r2SCAN+SOC gives AgHg2GaS4 (I-42m) (+2% (001) biaxial strain, out-of-plane dimension fixed) a strain energy per atom of 7.635 meV atom⁻¹ and an avg. in-plane stress (+ = tension) of 2.479 GPa. PBEsol predicts that ordered Mg0.4Cd0.6S (R-3m) (+2% (10-10) biaxial strain, out-of-plane dimension fixed) has a strain energy per atom of 8.509 meV atom⁻¹ and an avg. in-plane stress (+ = tension) of 3.456 GPa. r2SCAN+D3(BJ) predicts that ordered Hf0.5Zr0.5STe (Cm) (+1% isotropic strain within the (100) plane) has a strain energy per atom of 1.787 meV atom⁻¹ and an avg. in-plane stress (+ = tension) of 1.110 GPa. AM05 predicts that Mg2CuAlSe4 (I-42m) (-1.5% biaxial strain in the (100) plane) has a strain energy per atom of 2.054 meV atom⁻¹ and an avg. in-plane stress (+ = tension) of -0.909 GPa. LDA predicts that zincblende cadmium selenide (F-43m) (-3% [110] uniaxial strain) has a strain energy per atom of 3.760 meV atom⁻¹ and a σ (uniaxial, tension positive) of -1.449 GPa. PBEsol gives ordered CdSe0.6Te0.4 (Imm2) (+1.6% (010) biaxial strain, out-of-plane dimension fixed) a strain energy per atom of 4.977 meV atom⁻¹ and an avg. in-plane stress (+ = tension) of 1.585 GPa. r2SCAN+D3(BJ)-ATM predicts that AgCd2AlTe4 (I-42m) (-1.5% isotropic strain within the (001) plane) has a strain energy per atom of 1.997 meV atom⁻¹ and an avg. in-plane stress (+ = tension) of -0.666 GPa. AM05 gives ordered Mg0.5Cd0.25Zn0.25O (I-42m) (+1.6% isotropic strain within the (001) plane) a strain energy per atom of 1.045 meV atom⁻¹ and an avg. in-plane stress (+ = tension) of 0.958 GPa.